When In3GaAs3Sb (P4/mmm) is calculated with PET-OMAD-S (machine-learned potential) (remark: without LO-TO splitting), the ω_max(Γ) is 187 cm⁻¹.

We ran SevenNet-0 (machine-learned potential) on CsAgCdS2 (I-4m2) (remark: without LO-TO splitting) and found that its ω_max(Γ) is 227 cm⁻¹.

We ran MACE-MPA-0 (machine-learned potential) on In3Ga5N5As3 (Pmm2) (remark: doubtful: it relaxed to a cell whose proportions differ from the given one's by over 8%; without LO-TO splitting) and found that its ω_max(Γ) is 486 cm⁻¹.

When NaUO4 (R-3m) (+2.4% biaxial strain parallel to (0001)) is calculated with DFT-PBEsol (remark: without LO-TO splitting), the ω_max(Γ) is 752 cm⁻¹.

When B5PAs2Sb2 (Imm2) is calculated with PET-OMAD-S (machine-learned potential) (remark: without LO-TO splitting), the ω_max(Γ) is 696 cm⁻¹.

When TaAu2 (Immm) is calculated with DFT-PBEsol (remark: without LO-TO splitting), the ω_max(Γ) is 159 cm⁻¹.

When HfZrN2 (C2/m) is calculated with PET-OMAD-S (machine-learned potential) (remark: without LO-TO splitting), the ω_max(Γ) is 557 cm⁻¹.

When WNbPt2 (Cmmm) is calculated with DFT-PBEsol (remark: without LO-TO splitting), the ω_max(Γ) is 210 cm⁻¹.

When LaSeF (P6_3/mmc) (+2% biaxial (0001) strain at constant perpendicular cell length) is calculated with DFT-PBEsol (remark: without LO-TO splitting), the ω_max(Γ) is 267 cm⁻¹.

When C2H4Sb4 (Cc) (at a pressure of 1.5 GPa) is calculated with rVV10 (remark: without LO-TO splitting), the ω_max(Γ) is 2937 cm⁻¹.

When a two-dimensional crystal of B2NSb (+1.5% in-plane biaxial strain) is calculated with PET-MAD-S 1.6 (machine-learned potential) (remark: without LO-TO splitting), the ω_max(Γ) is 1133 cm⁻¹.

We ran DFT-PBEsol on ZrNi3Ge2Si2 (Pm) (remark: without LO-TO splitting) and found that its ω_max(Γ) is 403 cm⁻¹.

We ran PET-MAD-S 1.6 (machine-learned potential) on Ba2IrCuZn4 (Amm2) (remark: without LO-TO splitting) and found that its ω_max(Γ) is 185 cm⁻¹.

When MgLuCu2 (Cmcm) is calculated with DFT-HSE06 (remark: without LO-TO splitting), the ω_max(Γ) is 239 cm⁻¹.

We ran DFT-r2SCAN on LiNbOsSn (F-43m) (remark: without LO-TO splitting) and found that its ω_max(Γ) is 410 cm⁻¹.

We ran DFT-PBEsol on Au6PbBi (Pmm2) (remark: without LO-TO splitting) and found that its ω_max(Γ) is 141 cm⁻¹.

We ran PET-OMAD-S (machine-learned potential) on PbZnSSe (R3m) (remark: without LO-TO splitting) and found that its ω_max(Γ) is 275 cm⁻¹.

When RuFeCo4 (Pmmm) is calculated with SevenNet-0 (machine-learned potential) (remark: without LO-TO splitting), the ω_max(Γ) is 325 cm⁻¹.

We ran DFT-PBEsol on Mn2Al (I4/mmm) (remark: without LO-TO splitting) and found that its ω_max(Γ) is 393 cm⁻¹.

We ran PET-OMat-S (machine-learned potential) on Sc4FePd2Zn (R-3m) (remark: without LO-TO splitting) and found that its ω_max(Γ) is 246 cm⁻¹.

We ran MACE-MPA-0 (machine-learned potential) on InAl4As4Sb (R3m) (remark: without LO-TO splitting) and found that its ω_max(Γ) is 343 cm⁻¹.

When Pb2MgSSe2 (I4mm) is calculated with PET-OMAD-S (machine-learned potential) (remark: without LO-TO splitting), the ω_max(Γ) is 262 cm⁻¹.

We ran PET-MAD-S 1.6+D3(BJ) (machine-learned potential) on C7H6N4Te3 (P-1) (remark: without LO-TO splitting) and found that its ω_max(Γ) is 3163 cm⁻¹.

When Hf4Pt3Co (Pm) is calculated with DFT-PBEsol (remark: without LO-TO splitting), the ω_max(Γ) is 192 cm⁻¹.

We ran PET-MAD-S 1.6 (machine-learned potential) on Pb2Zn5S4Se3 (R3m) (remark: without LO-TO splitting) and found that its ω_max(Γ) is 325 cm⁻¹.

We ran PET-OMat-S (machine-learned potential) on Co2CuAl4 (I4/mmm) (remark: without LO-TO splitting) and found that its ω_max(Γ) is 296 cm⁻¹.

We ran MEAM (force field) on Pt2Al3 (P-3m1) (-2.4% uniaxial strain along [0001]) (remark: without LO-TO splitting) and found that its ω_max(Γ) is 508 cm⁻¹.

We ran SevenNet-0 (machine-learned potential) on PbBiAsS5 (P-1) (remark: without LO-TO splitting) and found that its ω_max(Γ) is 401 cm⁻¹.

When HfCu4Cd (F-43m) is calculated with DFT-PBEsol (remark: without LO-TO splitting), the ω_max(Γ) is 328 cm⁻¹.

When WFe4 (I4/m) is calculated with PET-OMat-S (machine-learned potential) (remark: without LO-TO splitting), the ω_max(Γ) is 252 cm⁻¹.

When μ-phase Ta7Ni6 is calculated with PET-OMat-S (machine-learned potential) (remark: without LO-TO splitting), the ω_max(Γ) is 336 cm⁻¹.

When indium β-alumina (InAl11O17) (+2% biaxial (10-10) strain at constant perpendicular cell length) is calculated with DFT-r2SCAN (remark: without LO-TO splitting), the ω_max(Γ) is 939 cm⁻¹.